{"compound": "Ag2ZnAlF7 weberite", "method": "r²SCAN shifted to the HSE06 gap", "energy at which direct absorption first reaches 1 per micrometre [eV]": 4.94, "computed absorption onset relative to the band gap [eV]": 1.07, "energy at which direct absorption first reaches 10 per micrometre [eV]": 7.12, "589 nm absorption coefficient due to k-conserving transitions [per μm]": 0.00, "limiting efficiency of a 0.5-micrometre-thick solar cell based on the direct absorption spectrum [%]": 0.0}
{"compound": "orthorhombic MgGaAlO4", "space_group": "No. 74", "method": "r²SCAN shifted to the HSE06 gap", "energy at which direct absorption first reaches 1 per micrometre [eV]": 5.35, "computed absorption onset relative to the band gap [eV]": 0.06, "energy at which direct absorption first reaches 10 per micrometre [eV]": 6.14, "589 nm absorption coefficient due to k-conserving transitions [per μm]": 0.00, "limiting efficiency of a 0.5-micrometre-thick solar cell based on the direct absorption spectrum [%]": 0.0}
{"compound": "orthorhombic K2TiF5", "space_group": "No. 62", "method": "r²SCAN+U shifted to the HSE06 gap", "energy at which direct absorption first reaches 1 per micrometre [eV]": 3.39, "computed absorption onset relative to the band gap [eV]": 0.14, "energy at which direct absorption first reaches 10 per micrometre [eV]": 7.97, "589 nm absorption coefficient due to k-conserving transitions [per μm]": 0.00, "limiting efficiency of a 0.5-micrometre-thick solar cell based on the direct absorption spectrum [%]": 0.9}
{"compound": "LiV3O8", "space_group": "P21/m", "method": "r²SCAN shifted to the HSE06 gap", "energy at which direct absorption first reaches 1 per micrometre [eV]": 3.33, "computed absorption onset relative to the band gap [eV]": 0.36, "energy at which direct absorption first reaches 10 per micrometre [eV]": 3.35, "589 nm absorption coefficient due to k-conserving transitions [per μm]": 0.00, "limiting efficiency of a 0.5-micrometre-thick solar cell based on the direct absorption spectrum [%]": 1.8}
{"compound": "monoclinic NaInP2O7", "space_group": "No. 14", "method": "r²SCAN shifted to the HSE06 gap", "energy at which direct absorption first reaches 1 per micrometre [eV]": 6.79, "computed absorption onset relative to the band gap [eV]": 0.84, "energy at which direct absorption first reaches 10 per micrometre [eV]": 7.58, "589 nm absorption coefficient due to k-conserving transitions [per μm]": 0.00, "limiting efficiency of a 0.5-micrometre-thick solar cell based on the direct absorption spectrum [%]": 0.0}
{"compound": "orthorhombic C8H6N2O4", "space_group": "No. 20", "method": "r²SCAN+rVV10 shifted to the HSE06 gap", "energy at which direct absorption first reaches 1 per micrometre [eV]": 3.62, "computed absorption onset relative to the band gap [eV]": 0.24, "energy at which direct absorption first reaches 10 per micrometre [eV]": 3.63, "589 nm absorption coefficient due to k-conserving transitions [per μm]": 0.00, "limiting efficiency of a 0.5-micrometre-thick solar cell based on the direct absorption spectrum [%]": 0.8}
{"compound": "Fr2GeF6", "space_group": "P-3m1", "method": "r²SCAN shifted to the HSE06 gap", "energy at which direct absorption first reaches 1 per micrometre [eV]": 8.48, "computed absorption onset relative to the band gap [eV]": 0.28, "energy at which direct absorption first reaches 10 per micrometre [eV]": 9.10, "589 nm absorption coefficient due to k-conserving transitions [per μm]": 0.00, "limiting efficiency of a 0.5-micrometre-thick solar cell based on the direct absorption spectrum [%]": 0.0}
{"compound": "rhombohedral Sr2LuSbO6", "space_group": "No. 148", "method": "r²SCAN shifted to the HSE06 gap", "energy at which direct absorption first reaches 1 per micrometre [eV]": 5.76, "computed absorption onset relative to the band gap [eV]": 0.22, "energy at which direct absorption first reaches 10 per micrometre [eV]": 6.39, "589 nm absorption coefficient due to k-conserving transitions [per μm]": 0.00, "limiting efficiency of a 0.5-micrometre-thick solar cell based on the direct absorption spectrum [%]": 0.0}
{"compound": "triclinic RbGaSi3O8", "space_group": "No. 2", "method": "r²SCAN shifted to the HSE06 gap", "energy at which direct absorption first reaches 1 per micrometre [eV]": 6.92, "computed absorption onset relative to the band gap [eV]": 0.42, "energy at which direct absorption first reaches 10 per micrometre [eV]": 8.18, "589 nm absorption coefficient due to k-conserving transitions [per μm]": 0.00, "limiting efficiency of a 0.5-micrometre-thick solar cell based on the direct absorption spectrum [%]": 0.0}
{"compound": "triclinic Li4PoO5", "space_group": "No. 2", "method": "r²SCAN shifted to the HSE06 gap", "energy at which direct absorption first reaches 1 per micrometre [eV]": 3.26, "computed absorption onset relative to the band gap [eV]": 0.26, "energy at which direct absorption first reaches 10 per micrometre [eV]": 3.54, "589 nm absorption coefficient due to k-conserving transitions [per μm]": 0.00, "limiting efficiency of a 0.5-micrometre-thick solar cell based on the direct absorption spectrum [%]": 2.3}
{"compound": "messelite Ca2Fe(PO4)2·2H2O", "method": "r²SCAN+U shifted to the HSE06 gap", "energy at which direct absorption first reaches 1 per micrometre [eV]": 5.52, "computed absorption onset relative to the band gap [eV]": 1.25, "energy at which direct absorption first reaches 10 per micrometre [eV]": 7.97, "589 nm absorption coefficient due to k-conserving transitions [per μm]": 0.00, "limiting efficiency of a 0.5-micrometre-thick solar cell based on the direct absorption spectrum [%]": 0.0}
{"compound": "monoclinic K2PuO2Cl4", "space_group": "No. 12", "method": "r²SCAN+rVV10 shifted to the HSE06 gap", "energy at which direct absorption first reaches 1 per micrometre [eV]": 2.87, "computed absorption onset relative to the band gap [eV]": 0.24, "energy at which direct absorption first reaches 10 per micrometre [eV]": 4.17, "589 nm absorption coefficient due to k-conserving transitions [per μm]": 0.00, "limiting efficiency of a 0.5-micrometre-thick solar cell based on the direct absorption spectrum [%]": 4.4}
{"compound": "rhombohedral Li3PdGa3O8", "space_group": "No. 166", "method": "r²SCAN shifted to the HSE06 gap", "energy at which direct absorption first reaches 1 per micrometre [eV]": 4.37, "computed absorption onset relative to the band gap [eV]": 0.71, "energy at which direct absorption first reaches 10 per micrometre [eV]": 4.75, "589 nm absorption coefficient due to k-conserving transitions [per μm]": 0.00, "limiting efficiency of a 0.5-micrometre-thick solar cell based on the direct absorption spectrum [%]": 0.0}
{"compound": "rhombohedral SrPb3Br8", "space_group": "No. 166", "method": "r²SCAN+rVV10 shifted to the HSE06 gap", "energy at which direct absorption first reaches 1 per micrometre [eV]": 3.91, "computed absorption onset relative to the band gap [eV]": 0.26, "energy at which direct absorption first reaches 10 per micrometre [eV]": 4.74, "589 nm absorption coefficient due to k-conserving transitions [per μm]": 0.00, "limiting efficiency of a 0.5-micrometre-thick solar cell based on the direct absorption spectrum [%]": 0.1}
{"compound": "Sr3ZnCoO6", "space_group": "C2/c", "method": "r²SCAN+U shifted to the HSE06 gap", "energy at which direct absorption first reaches 1 per micrometre [eV]": 3.06, "computed absorption onset relative to the band gap [eV]": 0.19, "energy at which direct absorption first reaches 10 per micrometre [eV]": 3.52, "589 nm absorption coefficient due to k-conserving transitions [per μm]": 0.00, "limiting efficiency of a 0.5-micrometre-thick solar cell based on the direct absorption spectrum [%]": 3.8}
{"compound": "orthorhombic NaCa2Br5", "space_group": "No. 63", "method": "r²SCAN+rVV10 shifted to the HSE06 gap", "energy at which direct absorption first reaches 1 per micrometre [eV]": 5.86, "computed absorption onset relative to the band gap [eV]": 0.33, "energy at which direct absorption first reaches 10 per micrometre [eV]": 6.27, "589 nm absorption coefficient due to k-conserving transitions [per μm]": 0.00, "limiting efficiency of a 0.5-micrometre-thick solar cell based on the direct absorption spectrum [%]": 0.0}
{"compound": "triclinic TeSO5", "space_group": "No. 2", "method": "r²SCAN+rVV10 shifted to the HSE06 gap", "energy at which direct absorption first reaches 1 per micrometre [eV]": 5.04, "computed absorption onset relative to the band gap [eV]": 0.08, "energy at which direct absorption first reaches 10 per micrometre [eV]": 5.15, "589 nm absorption coefficient due to k-conserving transitions [per μm]": 0.00, "limiting efficiency of a 0.5-micrometre-thick solar cell based on the direct absorption spectrum [%]": 0.0}
{"compound": "trigonal Cs3Li2PbF9", "space_group": "No. 164", "method": "r²SCAN shifted to the HSE06 gap", "energy at which direct absorption first reaches 1 per micrometre [eV]": 4.97, "computed absorption onset relative to the band gap [eV]": 0.42, "energy at which direct absorption first reaches 10 per micrometre [eV]": 6.43, "589 nm absorption coefficient due to k-conserving transitions [per μm]": 0.00, "limiting efficiency of a 0.5-micrometre-thick solar cell based on the direct absorption spectrum [%]": 0.0}
{"compound": "rhombohedral ScWF6", "space_group": "No. 148", "method": "r²SCAN+U shifted to the HSE06 gap", "energy at which direct absorption first reaches 1 per micrometre [eV]": 3.80, "computed absorption onset relative to the band gap [eV]": 0.00, "energy at which direct absorption first reaches 10 per micrometre [eV]": 3.88, "589 nm absorption coefficient due to k-conserving transitions [per μm]": 0.00, "limiting efficiency of a 0.5-micrometre-thick solar cell based on the direct absorption spectrum [%]": 0.3}
{"compound": "triclinic Li2CuMgF6", "space_group": "No. 1", "method": "r²SCAN shifted to the HSE06 gap", "energy at which direct absorption first reaches 1 per micrometre [eV]": 4.89, "computed absorption onset relative to the band gap [eV]": 0.03, "energy at which direct absorption first reaches 10 per micrometre [eV]": 7.78, "589 nm absorption coefficient due to k-conserving transitions [per μm]": 0.00, "limiting efficiency of a 0.5-micrometre-thick solar cell based on the direct absorption spectrum [%]": 0.0}
{"compound": "K2SrU2O7", "space_group": "I4/mmm", "method": "r²SCAN+U shifted to the HSE06 gap", "energy at which direct absorption first reaches 1 per micrometre [eV]": 5.17, "computed absorption onset relative to the band gap [eV]": 1.40, "energy at which direct absorption first reaches 10 per micrometre [eV]": 5.56, "589 nm absorption coefficient due to k-conserving transitions [per μm]": 0.00, "limiting efficiency of a 0.5-micrometre-thick solar cell based on the direct absorption spectrum [%]": 0.1}
{"compound": "Tb2Ge2O7", "space_group": "P41212", "method": "r²SCAN shifted to the HSE06 gap", "remark": "4f levels left out", "energy at which direct absorption first reaches 1 per micrometre [eV]": 5.77, "computed absorption onset relative to the band gap [eV]": 0.02, "energy at which direct absorption first reaches 10 per micrometre [eV]": 6.66, "589 nm absorption coefficient due to k-conserving transitions [per μm]": 0.00, "limiting efficiency of a 0.5-micrometre-thick solar cell based on the direct absorption spectrum [%]": 0.0}
{"compound": "monoclinic C10H7BrN2", "space_group": "No. 14", "method": "r²SCAN+rVV10 shifted to the HSE06 gap", "energy at which direct absorption first reaches 1 per micrometre [eV]": 4.09, "computed absorption onset relative to the band gap [eV]": 0.07, "energy at which direct absorption first reaches 10 per micrometre [eV]": 4.33, "589 nm absorption coefficient due to k-conserving transitions [per μm]": 0.00, "limiting efficiency of a 0.5-micrometre-thick solar cell based on the direct absorption spectrum [%]": 0.0}
{"compound": "CsYSe2", "space_group": "P63/mmc", "method": "r²SCAN+rVV10 shifted to the HSE06 gap", "energy at which direct absorption first reaches 1 per micrometre [eV]": 3.48, "computed absorption onset relative to the band gap [eV]": 0.79, "energy at which direct absorption first reaches 10 per micrometre [eV]": 3.60, "589 nm absorption coefficient due to k-conserving transitions [per μm]": 0.00, "limiting efficiency of a 0.5-micrometre-thick solar cell based on the direct absorption spectrum [%]": 1.0}